DFT results

Cd₂Zn₃S₃Te₂ (11-20) surface (R3m, no. 160), 8.2 Å film; GGA-PBEsol; surface energy per unit area: 0.2 J m⁻²
La₃LuO₆ (11-20) surface (P3m1, no. 156), 7.7 Å film; PET-OMat-S (machine-learned potential); surface energy per unit area: 0.9 J m⁻²